crystal, symmetry, experimental value, theory, result
Y3Ni2Si3, Cmcm, -, DFT (r2SCAN), formation energy -0.9 eV per atom
potassium cerium praseodymium sulfide K₃Ce₂PrS₆, "C2/m, No. 12", -, r2SCAN+rVV10, net moment without the 4f moments of Pr 2 μB per formula unit; magnetisation without the 4f moments of Pr 0.070 T
lanthanum gold tin telluride LaAuSnTe₃, "P2₁/m, No. 11", -, r2SCAN+rVV10, distance to the next valence band 0.29 eV
CaPd₆Sn₄ intermetallic, "P-6m2, No. 187", -, DFT (r2SCAN), "electrons per atom (filled shells, Pd 4d) 9.4; band centre from the Fermi level (filled shells, Pd 4d) -3.38 eV; electrons per atom (filled shells, Sn 5s) 1.4; band centre from the Fermi level (filled shells, Sn 5s) -7.93 eV; electrons per atom (filled shells, Sn 5p) 2.8; band centre from the Fermi level (filled shells, Sn 5p) -3.51 eV"
ordered Ba₀.₇₅Ca₀.₂₅, "Immm, No. 71", -, DFT (r2SCAN), bulk modulus 10 GPa
Sr₄Au₉In₁₃ intermetallic, "P-6m2, No. 187", -, DFT (r2SCAN), shear modulus 20.7 GPa; Young's modulus 56.2 GPa; Poisson ratio 0.36; density 9.54 g/cm³; hydrostatic bulk modulus 67.3 GPa; universal anisotropy index 0.13
calcium europium phosphide Ca₂EuP₂, "P-3m1, No. 164", -, r2SCAN+rVV10, nearest neighbours (Ca–P) 2.81 Å; nearest neighbours (Eu–P) 3.18 Å
Mg₂Pd₈Sn intermetallic, "C2/m, No. 12", -, DFT (r2SCAN), field gradient Vzz (Mg) -0.33 ×10²¹ V/m²; field gradient's asymmetry (Mg) 0.38; quadrupole coupling size (Mg) 1.59 MHz; highest NQR line (Mg) 0.463 MHz; field gradient Vzz (Sn) -6.16 ×10²¹ V/m²; field gradient's asymmetry (Sn) 0.67
YNbAl₄ intermetallic, "F-43m, No. 216", -, DFT (r2SCAN), volume 18 Å³ per atom
La₄CoBi intermetallic, "C2/m, No. 12", -, DFT (r2SCAN), reflectance (450 nm) 49 %; reflectance (550 nm) 50 %; reflectance (633 nm) 52 %; reflectance (650 nm) 53 %
CsTl2ZnF5, I4/mcm, -, DFT (r2SCAN), "electrons per atom (filled shells, Zn 3d) 9.9; band centre from the valence band top (filled shells, Zn 3d) -4.25 eV; electrons per atom (filled shells, F 2p) 5.7; band centre from the valence band top (filled shells, F 2p) -2.78 eV"
La₄Zn₂GaAl intermetallic, "R-3m, No. 166", -, DFT (r2SCAN), permittivity at 633 nm (ε1) -2.5; permittivity at 633 nm (ε2) 24
sodium aluminum boride NaAlB₁₄, "Imma, No. 74", -, DFT (r2SCAN), formation energy -0.2 eV per atom
lithium bismuth oxide Li₃BiO₄, "P4₂/mnm, No. 136", -, DFT (r2SCAN), field gradient Vzz (Bi) 27.8 ×10²¹ V/m²; field gradient's asymmetry (Bi) 0.19; quadrupole coupling size (Bi) 284 MHz; highest NQR line (Bi) 47.2 MHz
zirconium indium nitride Zr₃InN, "Cmcm, No. 63", -, DFT (r2SCAN), interband ε2 (0.5 eV) 35; interband ε2 (0.75 eV) 27; interband ε2 (1 eV) 20; interband ε2 (1.25 eV) 19; interband ε2 (1.5 eV) 20; interband ε2 (2 eV) 18
K2CrNp2S6, C2/m, -, r2SCAN+rVV10, site moments (Cr) 2.88 μB
Na₂Co₅Mo₄O₁₆Cl₄, "P-1, No. 2", -, r2SCAN+U, mean Bader charge (Na) 0.91 e; mean Bader charge (Co) 1.44 e; mean Bader charge (Mo) 2.77 e; mean Bader charge (O) -1.08 e; mean Bader charge (Cl) -0.72 e
Mg₈Au₃Sn₂ intermetallic, "Cmmm, No. 65", -, DFT (r2SCAN), states at Fermi level with spin-orbit coupling 0.25 per eV per atom
chromium tin selenide CrSnSe₃, "R-3, No. 148", -, DFT (r2SCAN), "band centre from the Fermi level (filled shells, Se 4p) -3.20 eV"
Gd2TeO6, P212121, -, DFT (r2SCAN), electron mass (along a) 0.64 m_e; electron mass (along b) 0.69 m_e; electron mass (along c) 0.70 m_e
Ba₂Ni(OH)₆, "P2₁/c, No. 14", -, r2SCAN+U, elastic constant (C11) 55.1 GPa; elastic constant (C12) 38.9 GPa; elastic constant (C13) 41.5 GPa; elastic constant (C22) 50.4 GPa; elastic constant (C23) 30.4 GPa; elastic constant (C33) 76.0 GPa
Gd₂H₂BrCl₃, "P3m1, No. 156", -, r2SCAN+rVV10 shifted to the HSE06 gap, refractive index at long wavelengths 1.95; electronic permittivity 3.78; refractive index at 589 nm 1.98; birefringence at long wavelengths 0.098; birefringence at 589 nm 0.108; Abbe number 37
niobium platinum sulfide Nb₂Pt₃S₈, "Pbam, No. 55", -, DFT (r2SCAN), shear modulus 25.4 GPa; Young's modulus 61.1 GPa; Poisson ratio 0.20; density 6.36 g/cm³; hydrostatic bulk modulus 29.3 GPa; universal anisotropy index 2.0
magnesium cobalt phosphide MgCo₆P₄, "P-6m2, No. 187", -, DFT (r2SCAN), magnetisation 0.19 T; spin polarisation at Fermi level 27 %
ScMgPdAu intermetallic, "F-43m, No. 216", -, DFT (r2SCAN), bulk modulus 109 GPa
BaLa₄Si₃O₁₃, "P6₃, No. 173", -, r2SCAN shifted to the HSE06 gap, onset of direct absorption at 1 per μm 6.60 eV; calculated onset above band gap 0.14 eV; onset of direct absorption at 10 per μm 6.97 eV; direct absorption at 589 nm 0.00 per μm; efficiency of an ideal solar cell 0.5 μm thick by direct absorption 0.0 %
MnCoGe, P-62m, "MnCoGe (TiNiSi type, Pnma): saturation moment per atom = 1.38 μB (approximate)", DFT (r2SCAN), magnetisation 1.39 T; spin polarisation at Fermi level 58 %
LiSH (lithium bisulfide), "Ama2, No. 40", -, DFT (r2SCAN), mean Bader basin volume (Li) 3.8 Å³; mean Bader basin volume (H) 7.1 Å³; mean Bader basin volume (S) 36.3 Å³
Ti₂Pd₂Pt intermetallic, "Cmcm, No. 63", -, DFT (r2SCAN), reflectance (450 nm) 50 %; reflectance (550 nm) 50 %; reflectance (633 nm) 48 %; reflectance (650 nm) 48 %
Mn3Ni, P4/mmm, -, DFT (r2SCAN), unscreened plasma energy of free electrons 5.14 eV; least unscreened plasma energy over polarisations 4.77 eV; lowest plasmon 14.43 eV; sunlight absorbed by an opaque piece 45 %; daylight through a 10 nm film 32 %; width of hyperbolic range 0.00 eV
tantalum cobalt boride TaCoB, "Pmmn, No. 59", -, DFT (r2SCAN), nearest neighbours (Co–B) 2.10 Å; nearest neighbours (Ta–B) 2.39 Å
Ra3Ta2O8, R-3m, -, DFT (r2SCAN), formation energy -3.2 eV per atom